According to RPBE, ZnSc$_{11}$N$_{12}$ (Cmmm) (slab: large) (remark: −1.64 eV on another face) has a RPBE adsorption energy difference E$_{ads}$(H) − E$_{ads}$(Cl) of -1.25 eV.